DFT results

When the recoil ejection of HfCl from the surface of amorphous HfO2 with 6.7 OH per nm², then modified (OH replaced by Cl: 1.7 per nm²) (kick along the outward normal to the group HfCl as a whole with ligands that it shared with its neighbours, which has 6 Hf-O and 1 Cl-Hf bonds to the surface and whose Hf lies 3.57 Å below the highest atom, 1.19 nm² cell at 0 K) is calculated with r²SCAN molecular dynamics (remark: not checked against measurements; a learned potential made the glass), the outward E_kin of HfCl(OH)₃ after escape (estimate for 14.32 eV recoil) is 1.49 eV, the outward E_kin of HfCl(OH)₃ after escape (estimate for 18.65 eV recoil) is 5.02 eV and the outward E_kin of HfCl(OH)₃ after escape (estimate for 31.09 eV recoil) is 14.73 eV.